r2SCAN on HSE06 geometries run on beta-Si3N4, substitutional Os impurity at the Si site, charge -1, spin 1/2, about Cs symmetry, nucleus: Si with 4 N at 1.66 to 1.75 Å, 3.09 Å from the atom with the most spin, mean of 2 alike finished: integrated spin magnetization in the atom's Voronoi volume = 0.016 electrons
r2SCAN meta-GGA run on interstitial O near the interface of amorphous HfO2 on amorphous InGa3Zn2O8, 0.3 Å into the amorphous InGa3Zn2O8 from interface 1, bonded to 1 O + 2 Zn at charge +1, bonded to 2 Hf + 2 Zn at charge -2 (remark: one site in one model; the glass itself may hold the carrier; includes a wider rearrangement of the stack; the same calculation in HSE06 missed its lab check) finished: defect level (0/-2) above EV of a-InGa3Zn2O8 = 1.11 eV
r2SCAN on HSE06 geometries run on α-Al2O3 in R-3c, rhombohedral, defect pair of a substitutional Ga impurity at the Al site and a substitutional Mg impurity at the Al site, charge +1, spin 1, about C1 symmetry, nucleus: O with 4 Al at 1.88 to 2.05 Å, 7.2 Å from the atom with the most spin finished: integrated spin magnetization in the atom's Voronoi volume = 0.192 electrons
HSE06 hybrid DFT run on HfO2 in Pca2_1, orthorhombic, defect pair of a substitutional Sr impurity at the Hf site and a substitutional Ta impurity at the Hf site, charge 0, spin 1/2, about C1 symmetry, nucleus: Sr with 8 O at 2.31 to 3.05 Å, part of the defect, 2.32 Å from the atom with the most spin (remark: this charge is never the stable one; the electron may be partly the host's own; the isotropic part lacks core polarization) finished: ⁸⁷Sr principal hyperfine coupling constant of smallest magnitude = -12.2 MHz, strontium-87 hyperfine tensor eigenvalue with the middle absolute value = -12.3 MHz, ⁸⁷Sr A-tensor principal value A3 (ordered by increasing magnitude) = -33.6 MHz
rev-vdW-DF2 run on clean copper (100) surface, ordered monolayer of the alcohol C8H18O (R-OH → RO* + ½ H2, R = octyl), coverage 4.51 molecules nm⁻², 2 per surface cell finished: no. of gauche bonds in tails = 0 per cell, average number of bonds between adsorbate and surface, Nb = 4 per molecule, mean bond length between adsorbate O and surface Cu = 2.18 Å
r2SCAN meta-GGA run on HfN in Fm-3m, cubic, free-standing 0.9 nm thick (100) film, 4-layer slab finished: DOS at EF = 0.457 states/(eV atom)
r2SCAN meta-GGA run on Ca and Zr co-doped wurtzite AlN (16.7% and 16.7% of cation sites, respectively), (0001)-oriented film at -3% epitaxial strain, biaxial, one Al32Ca8Zr8N48 special quasirandom structure, uniform switching through the hexagonal layered (h-BN-type) phase (remark: not checked against measurements; the saddle didn't fully converge) finished: transition-state energy for polarization switching, relative to the initial polar state = 440.6 meV per formula unit
DFT (PBEsol) run on Ir in Fm-3m, cubic, randomly placed Sn atoms on Ir sites, 2.9 for every 100 atomic sites of the perfect crystal finished: minimum Sn–Sn nearest-neighbor distance = 2.91 Å, closest Sn···Ir contact = 2.68 Å, minimum Ir–Ir nearest-neighbor distance = 2.64 Å
RPBE on rescaled r2SCAN geometries run on Pt in Fm-3m, cubic, P at an interstitial site, most favorable site, P 6-fold coordinated to Pt, μ_P referenced to PH3 consumed and H2 formed (remark: not checked against measurements; run without spin, though r2SCAN would give the crystal moments) finished: solution energy E_sol excluding zero-point energy = 0.56 eV, impurity solution energy after r2SCAN zero-point correction = 0.42 eV
rev-vdW-DF2//r2SCAN+rVV10 run on H-covered InN(0001), reaction Al(CH3)3(g) + H* → Al(CH3)2* + CH4(g) (exchange with a surface group; the molecule's C atom bonds to the surface group's H atom, and the rest of the molecule stays on the surface) at a surface In atom, H on three top atoms in four, 1.30 nm² cell (remark: not checked against measurements; a carrier lies partly on the slab's underside; the barrier may be largely the molecule's release from another site; the product isn't quite the equation's) finished: reverse reaction barrier relative to the adsorbed product state = 1.69 eV
r2SCAN+rVV10 run on supported In_4 cluster on bare InP(110), most stable isomer not lying flat on the surface (remark: the heaped form may be barely stable, or a saddle) finished: shortest intracluster In–In distance = 3.13 Å, d_min(P_surf) = 2.71 Å, net Bader charge of the cluster = 1.10 e, total Hirshfeld spin moment of the cluster = 0.0 μ_B, binding energy of the cluster to the surface, relative to the free cluster in the same frozen geometry (positive if bound) = 4.08 eV
DFT (PBEsol) run on silicon vacancy on the silicon-terminated (10-11) face of C40-type NbSi2, surface atoms repositioned to the most stable arrangement identified in the cell of the ideal termination (remark: the same calculation in r2SCAN missed its lab check on pure metals' adatoms; a lower path may exist; this form of the face wouldn't be stable in equilibrium) finished: activation energy for migration along [010] = 1.11 eV, E_f + Em, diffusion ∥ [010], stoichiometric, 300 °C = 1.45 eV, migration barrier along [010] relative to the lowest metastable state on the path = 1.11 eV, energy difference ΔE (saddle point minus unreconstructed defect) for the [010] migration path = 1.08 eV, activation energy for migration across [010] = 1.20 eV, activation energy for diffusion perpendicular to [010] (formation + migration), stoichiometric crystal at 300 °C = 1.55 eV
r2SCAN ΔSCF on r2SCAN+rVV10 geometries run on hydroxyl-terminated bixbyite In2O3(111) with 3.4 bridging OH groups per square nanometer, surface O atom (bonded to 3 In, and to Hf of the adsorbate; 0.7 Å below the adsorbate-free surface's top heavy atom; one of 2 alike) beside reacted HfCl4 (split into Cl3Hf (on In and O) and Cl (on In)), adsorbed at an areal density of 0.56/nm² (remark: its lab check passed, but had no case like this; other products may be lower) finished: binding energy Eb of the oxygen 1s level with respect to the vacuum level of the surface without adsorbates (calibrated to one measured line) = 534.29 eV, O 1s chemical shift referenced to the substrate's own O 1s line = 0.42 eV, initial-state component of the O 1s binding energy shift with respect to the substrate line = 0.40 eV, relaxation contribution to the O 1s chemical shift with respect to the substrate peak = 0.02 eV
ωB97X-D3(BJ) run on gaseous VPhCl3⁻, triplet, anion of: trichloro(phenyl)vanadium finished: ZPE correction = 2.558 eV
r2SCAN on HSE06 geometries run on 3C-SiC in F-43m, cubic, substitutional Mg impurity at the Si site, 3C polytype, charge -1, spin 1/2, about C3v symmetry, nucleus: C with 4 Si at 1.88 to 1.89 Å, 2.89 Å from the atom with the most spin, mean of 3 alike finished: integrated spin magnetization in the atom's Voronoi volume = 0.052 electrons
HSE06 hybrid DFT run on ordered Hf0.5Zr0.5O2 in Pc, monoclinic, defect pair of a substitutional Sr impurity at the Hf site and a substitutional W impurity at the Hf site, polar orthorhombic phase, Hf and Zr in alternate (001) planes, charge +1, spin 1/2, about C1 symmetry, nucleus: Hf with 7 O at 2.03 to 2.27 Å, 2.08 Å from the atom with the most spin (remark: this charge is never the stable one; the isotropic part lacks core polarization) finished: Hf-177 isotropic HFCC = -25.8 MHz, dipolar ¹⁷⁷Hf hyperfine coupling constant T (A∥ = a_iso + 2T) = -0.82 MHz
PBEsol ΔSCF on HSE06 geometries run on amorphous Al2O3 on amorphous SiO2, O atom (bonded to 2 Si at 1.62 Å with an angle of 125°; 2.6 Å from the defect's centre; 1.3 Å into the amorphous SiO2 from the interface) at interstitial H (charge -1; 3.8 Å into the amorphous SiO2 from the interface) in a stack (remark: atoms' shifts narrowly missed their lab check; one small model of the interface; atoms move off their sites; includes this model's interface dipole) finished: ΔEB(O 1s) referenced to the average line position inside the a-Al2O3 layer without the defect = -0.40 eV, O 1s initial-state shift with respect to the average binding energy in the interior of the amorphous Al2O3 without the defect = -0.85 eV, core-hole relaxation contribution to the O 1s chemical shift vs. the defect-free a-Al2O3 interior average = 0.45 eV
rev-vdW-DF2 run on dissociation of adsorbed COOH into adsorbed CO2 and H on CO-precovered Ru(10-15) (8.9 CO per nm²), supercell area of 1.35 nm² (remark: this method missed its lab check on clean surfaces' barriers; the layer rearranges into a higher form than its reference, and a lower one may exist; the search may have missed a lower arrangement of the layer) finished: transition-state energy relative to the adsorbed reactant = 0.90 eV, Ea of the reverse step, with the products adsorbed apart as the reference = 1.07 eV, ΔETS relative to the clean surface (gas-phase reference for both) = 0.74 eV
HSE06 at r2SCAN's lattice run on Si2N2O in Cmc2_1, orthorhombic, defect pair of a substitutional B impurity at the Si site and a substitutional P impurity at the Si site, defect charge 0, C1 point symmetry finished: bond length r(P–O) in the defect centre = 1.472 Å, average B–N bond length over 3 bonds to the defect B = 1.486 Å
PBEsol on HSE06 geometries run on wurtzite GaN in P6_3mc, hexagonal, defect pair of a substitutional B impurity at the Ga site and Be at an interstitial site, charge +1, spin 1/2, about Cs symmetry, nucleus: B with 3 N at 1.51 to 1.65 Å and 1 Be at 1.89 Å, part of the defect and with the most spin (remark: this charge is never the stable one) finished: isotropic ¹¹B hyperfine coupling constant = 201 MHz, axial part b of the boron-11 hyperfine tensor (where A∥ = a + 2b) = 27.8 MHz, e²qQ/h for ¹¹B = 0.90 MHz, integrated spin magnetization in the atom's Voronoi volume = 0.419 electrons
RPBE run on a single Sn adatom at an A step (with a square microfacet) of Re(0001) finished: energy change on moving from the terrace to the foot of the step = -0.931 eV
ωB97X-D3(BJ) run on gas-phase protolysis MgCp2 + N2H4 → Mg(NH2NH)Cp + CpH finished: molar reaction entropy ΔrS at T = 298 K and p = 1 bar = 39.9 J/(mol K), vibrational zero-point term in ΔrH = -5.1 kJ/mol
HSE06 hybrid DFT run on diamond-cubic Ge in Fd-3m, In on Ge's site next to interstitial Li, in its lowest form at each charge finished: relaxation volume in charge state 0 = 17.5 Å³, rate of change of formation energy with (001) in-plane biaxial tensile strain at charge 0 = -103 meV/%, minimum ∂E_form/∂ε over orientations, uniaxial tension along [110] with lateral relaxation, charge state 0 = -57 meV/%, maximum ∂E_form/∂ε over orientations, uniaxial tension along [110] with lateral relaxation, charge state 0 = -44 meV/%
optB88-vdW//rev-vdW-DF2 run on reaction Mo((CH3)3CN)2Cl2* → Mo((CH3)3CN)2Cl* + Cl* on Mo(110) precovered with 2.3 (CH3)3CN per nm², supercell area of 1.75 nm² (remark: the same calculation in rev-vdW-DF2 missed its lab check on clean surfaces' barriers; the saddle has no imaginary mode on a rigid slab) finished: apparent activation barrier, referenced to the gas-phase reactant = -3.45 eV
r2SCAN meta-GGA run on Tl-doped 3C-SiC (F-43m) with 3.12% of the C sites substituted (1.5×10²¹ cm⁻³), regularly spaced neutral dopants, constrained to the pristine r2SCAN cell, no SO coupling (remark: not checked against measurements) finished: calculated mean energy of the minority-spin Tl p level in the gap relative to the VBM = 1.86 eV, calculated lowest energy of the minority-spin Tl p-like state in the forbidden gap, measured from the valence-band maximum = 1.48 eV, calculated upper edge of the minority-spin Tl p in-gap level relative to the VBM = 2.17 eV, fractional occupation of the minority-spin Tl p level within the gap = 65 %, on-site Tl contribution to the minority-channel Tl p state in the forbidden gap = 30 %
r2SCAN meta-GGA run on VN in Fm-3m, cubic, [100] tensile deformation with full transverse and shear relaxation (remark: this method missed its lab check; in r2SCAN the structure is unstable, or nearly so, even before it's strained; run without spin, though a magnetic state lies lower at the highest stress; earlier instabilities weren't tested) finished: ideal tensile strength (first maximum of the true stress) = 33.2 GPa, ideal strength normalized by Young's modulus = 0.058
r2SCAN meta-GGA run on periclase (MgO), defect pair of a substitutional B impurity at the Mg site and a substitutional B impurity at the Mg site, charge -1, C2v symmetry, local vibrational mode: the 3rd highest of 5, shared by the defect's B and B (remark: its lab check passed, but had no case like this) finished: harmonic isotope shift for ¹¹B → ¹⁰B at both B atoms of the defect = 25.6 cm-1
r2SCAN+rVV10 run on ordered In0.75Al0.25As in P-43m, cubic, substitutional Ir impurity at the Al site, ordered alloy (remark: the spin is unsure) finished: N_unpaired (q = +2) = 0.0, N_unpaired (q = +1) = 1, on-site magnetic moment of Ir in the +1 charge state, integrated over the PAW sphere = 0.35 μ_B
r2SCAN+rVV10 run on tetragonal (P42/nmc) ZrO2 with Sc on 12.5% of the cation sites and compensating vacancies on 3.12% of the O sites, clamped to the polar phase's (001) plane at 0% biaxial strain, in its own lowest orientation, one quasi-random Zr28Sc4O62 cell finished: mean Bader net atomic charge on scandium = 2.12 e, mean Bader net atomic charge on zirconium = 2.69 e, mean Bader net atomic charge on oxygen = -1.35 e
LC-ωPBE-D3(BJ)/SMD//B3LYP-D4 run on the aqueous cleavage of the Si-O bond of SiF3-OSi(OH)3 (a cluster model of SiO2) by water, 6 further explicit waters, in pure water, associative path (remark: this method missed its lab check; the change with temperature is unreliable) finished: log10 of the Eyring rate constant per bond (s⁻¹) in pure water at 80 °C = 8.4, log10 of the Eyring rate constant per bond (s⁻¹) in pure water at 160 °C = 7.3
harmonic transition-state theory on r2SCAN+rVV10//rev-vdW-DF2 run on reaction NH* → H* + N* on Al/Co-terminated CoAl(110) precovered with 6.6 Al(CH3) per nm², supercell area of 0.91 nm² (remark: the same calculation in rev-vdW-DF2 missed its lab check on clean surfaces' barriers; an adsorbed state may be short-lived; the barrier may be too high, as the path starts above the reactants' lowest state; the layer rearranges into a higher form than its reference, and a lower one may exist; the slab's lower magnetic state isn't used) finished: log10(kf/s⁻¹) at 200 °C = -4.8, log10(kf/s⁻¹) at 300 °C = -1.5, log10(kf/s⁻¹) at 400 °C = 0.7
r2SCAN meta-GGA run on amorphous In-Ga-Zn oxide (In:Ga:Zn = 1:1:2), O atom (bonded to 1 In and 3 Zn; 2.56 Å from the defect) at an O vacancy with one H 2.1 Å away (charge -1; as H on metal; the missing O was bonded to 1 Ga and 3 Zn; the metals nearest to the vacant site are Ga at 1.5 Å, Zn at 1.7 Å, Zn at 1.8 Å, Zn at 2.0 Å and Zn at 3.3 Å) (remark: such values missed their lab check; a learned potential made the glass; it may ionize in a larger cell; metals trap two of the electrons, and in HSE06 such forms are almost never as stable as charge +1) finished: NQCC C_Q for ¹⁷O = -2.21 MHz, ηQ = 0.81